Simulation summary

At the optB88-vdW on rev-vdW-DF2 geometries level, an ordered monolayer of the thiol C6H6S (R-SH → RS* + H*, R = phenyl, H* on a surface anion) on bare α-Al2O3(0001) slab (remark: not checked against measurements; a small difference, which magnifies errors) shows a reaction energy per added molecule (on going from 2.56 to 3.41 per nm², negative if favourable) of -1.3 eV and a reaction energy per added molecule (on going from 3.41 to 5.11 per nm², negative if favourable) of -0.9 eV.
At the ωB97M-V//r2SCAN+rVV10 level, an inhibitor layer of butanoic acid (bound by nPrCOOH + OH* → C4H7O2* + H2O) on methylated amorphous SiO2 as a model for SiOCH, with 2.8 Si–CH3 nm⁻² and 1.4 OH nm⁻² (1.45 nm² periodic slab model) (remark: r2SCAN+rVV10 missed its lab check on layers' densities and losses; another form might fill its gaps; one patch of a glass that a learned potential made; the slab may have a lower form) shows a reaction energy per added molecule (from 0 to 0.7 per nm²) of -0.21 eV and a reaction energy per added molecule (from 0.7 to 1.4 per nm²) of 0.68 eV.
According to rev-vdW-DF2, an ordered monolayer of the phosphonic acid C4H11O3P (R-PO(OH)2 → RPO3H* + H*, R = butyl, H* on a surface anion) on bare monoclinic HfO2(-111) (remark: not checked against measurements; a small difference, which magnifies errors; at one density or more, a proton has passed between the heads, so the equation gives their average form; at one density or more, protons moved, so the layer isn't quite the equation's product) has a reaction energy per added molecule (on going from 2.29 to 4.58 per nm², negative if favourable) of -2.1 eV.
According to optB88-vdW on rev-vdW-DF2 geometries, an ordered monolayer of the thiol C8H18S (R-SH → RS* + ½ H2, R = octyl) on pristine Cu(100) (remark: not checked against measurements; without the metal adatoms that real thiolates bind; a small difference, which magnifies errors) has a reaction energy per added molecule (on going from 3.94 to 4.51 per nm², negative if favourable) of -1.8 eV and a reaction energy per added molecule (on going from 4.51 to 5.26 per nm², negative if favourable) of -2.1 eV.